We ran mTASK on Ca2Cd3Sn6 (space group Cmcm) and found that its band gap calculated with the mTASK functional is 0.00 eV.